A Cᵢ center in molybdenite (moly disulfide) in P6₃/mmc, no. 194 was studied in r2SCAN+rVV10 with HSE06 band edges (remark: a lower state may be missing), where its highest thermodynamically stable charge state equals 0.00 e and its lowest stable charge state equals -2 e.
Within dielectric-dependent range-separated hybrid r2SCAN, Ni adatom defect on a suspended 1T-PtS₂ monolayer is found to have a q_max (stable charge states) of 1 e and a most negative stable charge state of -1 e.
Within r2SCAN with HSE06 band edges, a Sn_In center in IGZO in R3m, no. 160 (remark: a further charge may be stable; this method missed its lab check) is found to have a highest thermodynamically stable charge state of 1 e and a lowest stable charge state of 0.00 e.
Within DD-RSH-CAM, a Sb_Al center in Al₇BN₈ in Cm, no. 8 (an ordered alloy, on the 4b site with 4 N neighbours at a mean 1.90 Å) is found to have a highest thermodynamically stable charge state of 2 e.
An Ag_Si center in 4H-carborundum (on the 2b site with 4 C neighbours at a mean 1.89 Å) was studied in DD-RSH-CAM (remark: a charge may not be stable), where its highest thermodynamically stable charge state equals 2 e.
Ge on Mo's site in 2H-MoSe2 in P63/mmc was studied in r2SCAN+rVV10 with HSE06 band edges (remark: a charge may not be stable), where its highest thermodynamically stable charge state equals 1 e.
F on S's site in 2H-WS2 in P63/mmc was studied in DD-RSH-CAM (remark: this method missed its lab check), where its highest thermodynamically stable charge state equals 1 e and its lowest stable charge state equals -1 e.
An In_Ge center in rutile germanium(IV) oxide in P4₂/mnm, no. 136 was studied in r2SCAN with HSE06 band edges (remark: a further charge may be stable; this method missed its lab check), where its highest thermodynamically stable charge state equals 0.00 e and its lowest stable charge state equals -1 e.
molybdenum ad-atom on a single freestanding sheet of 2H-phase MoTe₂ was studied in dielectric-dependent range-separated hybrid r2SCAN (remark: a charge is only barely stable), where its q_max (stable charge states) equals 1 e and its most negative stable charge state equals -1 e.
Within r2SCAN with HSE06 band edges, a Bi_Ga center in CuAu-I Ga₀.₅Al₀.₅As (an ordered alloy) (remark: a charge may not be stable) is found to have a highest thermodynamically stable charge state of 2 e.
Within HSE, In on Mg's site in MgAl2O4 spinel in Fd-3m (remark: this method missed its lab check) is found to have a highest thermodynamically stable charge state of 1 e and a lowest stable charge state of -1 e.
Within HSE, a Gd-for-Ge substitution in zinc-blende GeSi (remark: not checked against measurements) is found to have a highest thermodynamically stable charge state of 1 e and a lowest stable charge state of -1 e.